Calculated properties

Task: estimate the HSE12 result for Ga8Sn [I4/mmm].
Answer: electronic density of states near the Fermi level (within about 0.2 eV) 0.331 states/eV per atom

Task: estimate the r2SCAN result for the (0001) surface of cobalt zinc germanide Co3Zn2Ge2 [R-3m, #166] (6.4 Å thick film).
Answer: electronic density of states near the Fermi level (within about 0.2 eV) 0.509 states/eV per atom

Q: What does r²SCAN+SOC give for the (001) surface of intermetallic RhPt8Al2 [C2/m, #12] (11.8 Å thick film)?
A: The electronic density of states near the Fermi level (within about 0.2 eV) is 0.811 states/eV per atom.

Q: What does HSE06 give for the (010) surface of CoAsS [Pmn2_1, #31] (18.1 Å thick film)?
A: The electronic density of states near the Fermi level (within about 0.2 eV) is 0.082 states/eV per atom.

Task: estimate the LDA result for the (001) surface of CoSe2 [Fd-3m] (4.8 Å film).
Answer: electronic density of states near the Fermi level (within about 0.2 eV) 0.786 states/eV per atom

Q: What does rev-vdW-DF2 give for the (11-20) surface of intermetallic PdAuIn [R-3m, #166] (8.8 Å thick film)?
A: The electronic density of states near the Fermi level (within about 0.2 eV) is 0.352 states/eV per atom.

Q: What does MS-B86bl give for a two-dimensional crystal of MoReS3Te [Pmn2_1, #31] (2 monolayers) (remark: doubtful: the differences between the cells may be largely numerical noise or rounding)?
A: The electronic density of states near the Fermi level (within about 0.2 eV) is 0.595 states/eV per atom.

Q: What does HSE06 give for the (101) surface of Zr4IrPt [P4/mcc] (8.4 Å film)?
A: The electronic density of states near the Fermi level (within about 0.2 eV) is 0.749 states/eV per atom.

Task: estimate the PBEsol result for the (001) surface of Ti4C2O [C2/m, #12] (4.6 Å thick film).
Answer: electronic density of states near the Fermi level (within about 0.2 eV) 0.697 states/eV per atom

Q: What does r2SCAN give for the (010) surface of zirconium titanium carbide Zr2TiC2 [C2/m, #12] (9.3 Å thick film)?
A: The electronic density of states near the Fermi level (within about 0.2 eV) is 0.402 states/eV per atom.

Task: estimate the r²SCAN+rVV10+SOC result for the (100) surface of intermetallic Hf2Al [I4/mcm, #140] (16.9 Å thick film).
Answer: electronic density of states near the Fermi level (within about 0.2 eV) 0.833 states/eV per atom

Task: estimate the MS-B86bl result for MgScRhPt [F-43m].
Answer: electronic density of states near the Fermi level (within about 0.2 eV) 0.447 states/eV per atom and mean magnitude of the group velocity on the Fermi surface 4.069 10⁵ m/s